Calculated properties

r2SCAN meta-GGA gives N on O's site next to a vacancy of Zn in InGaZnO4 in P2/m (with its cations ordered, on the O site with 2 Ga + 2 Zn neighbours at a mean 1.99 Å, net spin 2 μB at charge +1 and 1 μB at charge 0) (remark: one charge is never the lowest (negative U); such energies were too low in their lab check) a vertical photoionization energy (electron release from charge 0) of 1.58 eV and a vertical emission energy if radiative (hole capture at charge 0) of 0.21 eV.
r2SCAN meta-GGA gives aluminum at the titanium position in anatase TiO2 in #141 (M_tot = 2 μ_B at q = +1, M_tot = 1 μ_B at q = 0) (remark: the same atoms are lower as another defect; one charge would lose its carrier to a band; the host also self-traps holes; such energies were too low in their lab check) a vertical photoionization energy (hole release from charge +1) of 0.86 eV.